Formula  Space group  Theory  Result
Ag2Mg2PdSn  Cm, monoclinic  DFT (PBEsol)  volumetric mass density 7.710 g/cm^3; ⟨dNN⟩ 2.805 Å; average distance from Pd to its 8 nearest neighbors 2.819 Å; average distance from Ag to its 8 nearest neighbors 2.847 Å
HgPb2Sn2Te5  Imm2, orthorhombic  DFT (r2SCAN)  volumetric mass density 7.625 g/cm^3; ⟨dNN⟩ 3.153 Å; lattice constant a 4.506 Å; b-axis lattice constant 6.373 Å; c lattice constant 22.61 Å; average distance from the Hg site to its 6 nearest neighbors 3.156 Å
AuHfIrSn  I-4m2, tetragonal  DFT (r2SCAN)  volumetric mass density 15.66 g/cm^3; ⟨dNN⟩ 2.887 Å; lattice constant a 4.441 Å; c lattice constant 7.380 Å; average distance from the Au site to its 12 nearest neighbors 2.971 Å
Cd6Te5S  I222  DFT (PBEsol)  volumetric mass density 6.457 g/cm^3; ⟨dNN⟩ 2.718 Å; lattice constant a 4.504 Å; b-axis lattice constant 7.618 Å; c lattice constant 20.16 Å; average distance from Te to its 4 nearest neighbors 2.832 Å
AlNbTiW  I4/mmm, tetragonal  DFT (r2SCAN)  volumetric mass density 8.854 g/cm^3; ⟨dNN⟩ 2.765 Å; lattice constant a 4.640 Å; c lattice constant 12.25 Å; average distance from Ti to its 14 nearest neighbors 2.964 Å; average distance from Nb to its 14 nearest neighbors 2.963 Å
CHfNTa  Pmma, orthorhombic  DFT (r2SCAN)  volumetric mass density 14.00 g/cm^3; ⟨dNN⟩ 2.203 Å; lattice constant a 5.410 Å; b-axis lattice constant 3.144 Å; c lattice constant 5.375 Å; average distance from the Ta site to its 6 nearest neighbors 2.255 Å
Bi2CaO4  R-3m, rhombohedral  r²SCAN+rVV10  volumetric mass density 6.823 g/cm^3; ⟨dNN⟩ 2.141 Å; lattice constant a 3.912 Å; c lattice constant 28.76 Å; average distance from the Ca site to its 6 nearest neighbors 2.457 Å
AlB2GaO7Sr  R3, rhombohedral  DFT (r2SCAN)  volumetric mass density 3.081 g/cm^3; ⟨dNN⟩ 1.549 Å; lattice constant a 4.922 Å; c lattice constant 24.51 Å; average distance from Ga to its 4 nearest neighbors 1.831 Å; average distance from Al to its 4 nearest neighbors 1.748 Å
NbO4P  I41/a, tetragonal  DFT (r2SCAN)  volumetric mass density 5.375 g/cm^3; ⟨dNN⟩ 1.660 Å; lattice constant a 4.766 Å; c lattice constant 10.22 Å; average distance from the P site to its 8 nearest neighbors 2.158 Å
AgPtZr6  Pm-3, cubic  DFT (r2SCAN)  volumetric mass density 8.514 g/cm^3; ⟨dNN⟩ 2.778 Å; lattice constant a 5.494 Å; average distance from the Ag site to its 12 nearest neighbors 3.086 Å
CHf2O  P4/nmm, tetragonal  DFT (r2SCAN)  volumetric mass density 13.19 g/cm^3; ⟨dNN⟩ 2.243 Å; lattice constant a 3.241 Å; c lattice constant 9.227 Å; average distance from the O site to its 6 nearest neighbors 2.313 Å
AlAs2Bi2In3  Fmm2, orthorhombic  DFT (r2SCAN)  volumetric mass density 6.173 g/cm^3; ⟨dNN⟩ 2.634 Å; lattice constant a 8.885 Å; b-axis lattice constant 8.957 Å; c lattice constant 12.70 Å; average distance from the Bi site to its 4 nearest neighbors 2.831 Å
Mo2VN3  Amm2  DFT (PBEsol)  volumetric mass density 8.386 g/cm^3; ⟨dNN⟩ 2.113 Å; lattice constant a 2.755 Å; b-axis lattice constant 2.813 Å; c lattice constant 14.56 Å; average distance from the Mo site to its 6 nearest neighbors 2.142 Å
MoTa  Fd-3m, cubic  DFT (r2SCAN)  volumetric mass density 13.76 g/cm^3; ⟨dNN⟩ 2.790 Å; lattice constant a 6.442 Å; average distance from the Ta site to its 8 nearest neighbors 2.790 Å
Al3AsP2  Pmm2, orthorhombic  DFT (r2SCAN)  volumetric mass density 2.830 g/cm^3; ⟨dNN⟩ 2.388 Å; lattice constant a 3.920 Å; b-axis lattice constant 11.77 Å; c lattice constant 5.540 Å; average distance from the Al site to its 4 nearest neighbors 2.401 Å
AgCd  P4/nmm, tetragonal  DFT (r2SCAN)  volumetric mass density 9.624 g/cm^3; ⟨dNN⟩ 2.864 Å; lattice constant a 3.263 Å; c lattice constant 7.137 Å; average distance from the Cd site to its 12 nearest neighbors 3.070 Å
AgIn2Nb  P4/mmm, tetragonal  DFT (r2SCAN)  volumetric mass density 9.234 g/cm^3; ⟨dNN⟩ 2.979 Å; lattice constant a 4.375 Å; c lattice constant 4.044 Å; average distance from the Ag site to its 12 nearest neighbors 3.017 Å
BaCaLaNbO6  I-4, tetragonal  DFT (r2SCAN)  volumetric mass density 5.529 g/cm^3; ⟨dNN⟩ 2.159 Å; lattice constant a 5.906 Å; c lattice constant 8.701 Å; average distance from Ba to its 8 nearest neighbors 2.892 Å; average distance from Ca to its 8 nearest neighbors 2.699 Å
AlBiO4  Cmcm, orthorhombic  hybrid DFT (HSE06)  volumetric mass density 6.909 g/cm^3; ⟨dNN⟩ 1.901 Å; lattice constant a 5.356 Å; b-axis lattice constant 9.133 Å; c lattice constant 5.895 Å; average distance from the Bi site to its 4 nearest neighbors 2.003 Å
InIrS  Pmn21, orthorhombic  DFT (r2SCAN)  volumetric mass density 10.12 g/cm^3; ⟨dNN⟩ 2.420 Å; lattice constant a 3.037 Å; b-axis lattice constant 5.729 Å; c lattice constant 6.392 Å; average distance from the In site to its 6 nearest neighbors 2.825 Å
CaCl6MgTl2  R-3, rhombohedral  DFT (r2SCAN)  volumetric mass density 4.214 g/cm^3; ⟨dNN⟩ 2.667 Å; lattice constant a 7.322 Å; c lattice constant 17.46 Å; average distance from the Ca site to its 6 nearest neighbors 2.705 Å
C4Ca3MgN8  R-3m, rhombohedral  DFT (r2SCAN)  volumetric mass density 2.336 g/cm^3; ⟨dNN⟩ 1.513 Å; lattice constant a 7.172 Å; c lattice constant 14.59 Å; average distance from Mg to its 6 nearest neighbors 2.267 Å; average distance from Ca to its 6 nearest neighbors 2.444 Å
InS3Y  Cmc21, orthorhombic  r²SCAN+D3(BJ)  volumetric mass density 3.864 g/cm^3; ⟨dNN⟩ 2.506 Å; lattice constant a 4.030 Å; b-axis lattice constant 19.61 Å; c lattice constant 6.524 Å; average distance from the Y site to its 6 nearest neighbors 2.741 Å
WSn2SSe5  P3m1  r²SCAN+rVV10  volumetric mass density 6.564 g/cm^3; ⟨dNN⟩ 2.623 Å; lattice constant a 3.663 Å; c lattice constant 18.46 Å; average distance from the W site to its 6 nearest neighbors 2.591 Å